{"formula": "Ag2CuAl4", "sg": "Imm2", "case": "(010) facet, film thickness 9.6 Å", "xc": "PBEsol", "electron work function [eV]": 4.4}
{"formula": "L12 TiAl3", "sg": "Pm-3m", "case": "(111) facet, film thickness 11.4 Å", "xc": "LDA", "electron work function [eV]": 4.6}
{"formula": "Hf5In2", "case": "(100) slab, ≈13-Å-thick layer, film plane {211} in the underlying cubic frame", "xc": "r2SCAN", "electron work function [eV]": 3.7}
{"formula": "SrAu5Zn", "sg": "I-4m2", "case": "(100) facet, film thickness 10.7 Å", "xc": "PBEsol", "electron work function [eV]": 4.6}